First-principles data

r2SCAN+rVV10 run on KBa2IrO6 [P21/c] finished: bulk modulus = 79 GPa
r2SCAN run on Li-Mo-Pd compound LiMoPd3 [I4mm, tetragonal] finished: density = 9.80 g/cm³, energy above competing phases = 60 meV/atom, cohesive energy = 4.08 eV/atom, states at Fermi level = 0.52 per eV per atom
r2SCAN run on yttrium nickel oxide (Y2Ni2O7) [Fd-3m, cubic] finished: density = 5.73 g/cm³, energy above competing phases = 16 meV/atom, cohesive energy = 5.68 eV/atom
r2SCAN with independent particles and HSE06's gap run on potassium niobium oxide (KNbO2) [P63/mmc, hexagonal], gap: HSE06, wavelength: 589, thickness: 500 finished: spread of the onset of absorption between polarisations = 0.31 eV, absorption coefficient at 589 nm = 0.00 per μm, limiting solar efficiency of a film 500 nm thick = 13.1 %, electronic permittivity by independent particles = 7.35
G0W0 with spin-orbit coupling run on GaAsO4 [P21/c, monoclinic] finished: theoretical band gap = 3.81 eV
PBEsol run on Er-Rh-Be compound ErRh3Be2 [Imma, orthorhombic], (110) surface plane finished: work function = 4.47 eV
derived from a search for surface states (r2SCAN) run on Ba2Ge3SiO10 [Pc] finished: share of the crystal's semilocal gap that the face keeps = 95 %
r2SCAN run on Cs2CuMnSe2S2 [Fdd2] (remark: the magnetic order is undecided) finished: magnetic moment = 0.25 μB/atom
r2SCAN run on Sr2HfZrS6 [P21/c] finished: bulk modulus = 77 GPa
r2SCAN+U run on spinel ZnFe2O4(100) slab, on: cation finished: adsorption energy of H2O on a metal or metalloid ion = -1.27 eV, adsorption energy of NH3 on a metal or metalloid ion = -1.31 eV, adsorption energy of H2O on a metal or metalloid ion less that of NH3 = 0.04 eV
r2SCAN run on samarium aluminum oxide (SmAlO3) [Pnma, orthorhombic], (001) surface plane finished: surface energy = 1.81 J/m2
r2SCAN+U run on fresnoite-type Tl2V3O8 finished: bulk modulus = 42 GPa
r2SCAN+U with 2 eV on V run on Ge7V3O20 [Cmmm, orthorhombic], u: V 2 finished: overpotential of oxygen evolution = 0.55 V, free energy of the step from OH to O = 1.78 eV, free energy of adsorbed OH = 0.63 eV
r2SCAN run on Mg2Ti3O8 [P4332] finished: shear modulus = 54 GPa, Young's modulus = 141 GPa
r2SCAN run on thallium manganese ruthenium oxide (Tl4MnRu3O14) [R-3m, rhombohedral], neutral vacant O site finished: change of the net moment by a vacancy = -0.09 μB
r2SCAN run on lanthanum bismuth oxide (La2BiO2) [P21/c, monoclinic], (112) surface plane (remark: perhaps lowered by a distortion) finished: surface energy = 0.70 J/m2